- KV(HPO<sub>3</sub>)<sub>2</sub> (#36), Vac<sub>V</sub><sup>0</sup> center, V-rich: r²SCAN+U defect formation enthalpy ΔH<sub>f</sub> 7.55 eV
- La<sub>2</sub>SiO<sub>4</sub>Se (#57), H<sub>i</sub> center, in the growth regime where the defect forms most readily: r²SCAN with HSE06 band edges (remark: further charges may be stable) formation energy with the Fermi level at midgap 1.89 eV